First-principles data

α-quartz silica, gallium on the silicon site neighboring an interstitial hydrogen atom (Ga_Si–H_i), net magnetization 0 μB (q = 0), 1 μB (q = -1) by DD-r²SCAN (remark: it has rearranged away from the named sites; one charge is never the lowest (negative U); one vibration describes it poorly; from an extrapolated curve; such barriers missed their lab check, and real ones can be far lower) → classical electron capture barrier at charge 0 from the configuration coordinate diagram 0.60 eV, non-radiative electron-capture barrier by Marcus theory, starting from charge state 0 0.20 eV